First-principles data

## the gas-phase dissociation Ni(CO)3(py) → Ni(CO)3 + pyridine, py: pyridine
r²SCAN-D4//ωB97X-D3(BJ) results
remark: not checked against measurements
bond dissociation energy at 0 K: 0.96 eV

## gas-phase dissociation NHMe → CH3 + NH, parent molecule: methylaminyl radical
CCSD(T)//ωB97X-D3(BJ) results
remark: not checked against measurements
bond dissociation energy at 0 K: 3.25 eV

## the gas-phase dissociation MoCpF → MoCp + F
ωB97M-V//ωB97X-D3(BJ) results
remark: not checked against measurements
bond dissociation energy at 0 K: 6.50 eV

## gas-phase dissociation GeH3(OSiMe3) → GeH3 + OSiMe3
r²SCAN-D4//ωB97X-D3(BJ) results
remark: not checked against measurements
bond dissociation energy at 0 K: 4.17 eV